Calculated properties

Ba3GeO (space group Pnma), (100) surface, 3.8 Å film
functional: SOGGA
remark: doubtful: it includes the strain energy of another functional's geometry
specific surface energy: 0.56 J/m^2

HfPd5In4 (space group P4/mmm), (101) surface plane, 9.7 Å thick film
functional: DFT-PBEsol
specific surface energy: 1.50 J/m^2

Sr3V2O8 (strontium orthovanadate) (space group C2), (100) surface plane, 8.7 Å thick film
functional: DFT-PBEsol
specific surface energy: 0.70 J/m^2

Pd3Au2Al (space group Cmmm), (010) surface plane, 18.6 Å thick film
functional: OFR2
remark: doubtful: it includes the strain energy of another functional's geometry
specific surface energy: 1.59 J/m^2

Ag2Cr2SiS6 (space group C2/m), (010) surface plane, 15.4 Å thick film
functional: DFT-r2SCAN
remark: not the ground state
specific surface energy: 0.74 J/m^2

YRh2B2C (space group I4/mmm), (100) surface plane, 3.7 Å thick film
functional: DFT-r2SCAN
specific surface energy: 1.99 J/m^2

Li2AcBS4 (space group I-42m), (100) surface plane, 15.8 Å thick film
functional: PET-MAD-S 1.6 (machine-learned potential)
specific surface energy: 0.72 J/m^2

RuO2 (space group C2/m), (100) surface, 13.8 Å film
functional: r2SCAN+rVV10
specific surface energy: 1.51 J/m^2

AgBiSF2 (space group Cmcm), (100) surface plane, 7.6 Å thick film
functional: DFT-HSE06
remark: doubtful: the cells may differ in a second way, such as a distortion that only some of them made, so their differences needn't come from the stated change
specific surface energy: 0.15 J/m^2

BaO6Cl2 (space group Fdd2), (010) surface plane, 13.3 Å thick film
functional: DFT-r2SCAN
specific surface energy: 0.24 J/m^2

BeZn3SeTe3 (space group Cm), (010) surface plane, 6.2 Å thick film
functional: DFT-PBEsol
specific surface energy: 0.33 J/m^2

Mg2CdTe3 (space group Cc), (010) surface plane, 20.5 Å thick film
functional: DFT-HSE06
specific surface energy: 0.29 J/m^2